{"formula": "Zr₃TiN₄", "sg": "I4/mmm", "case": "(100) facet, 6.7 Å film", "xc": "optB88-vdW", "remark": "doubtful: it includes the strain energy of another functional's geometry", "surface energy [J/m2]": 1.67}